Computed values

## (110) surface of zinc blende (F-43m) GaN, μ<sub>H2O</sub> − E<sub>H2O</sub>(gas) = -1.0 eV at 0 K, lowest-energy termination among those considered
r²SCAN+rVV10 results
remark: this method missed its lab check
surface formation energy: 0.61 J/m²

## (10-11) surface of hexagonal (P-3m1) La2O3, μ<sub>H2O</sub> − E<sub>H2O</sub>(gas) = -1.0 eV at 0 K, lowest-energy termination among those considered
r²SCAN+rVV10 results
remark: this method missed its lab check
surface formation energy: 0.56 J/m²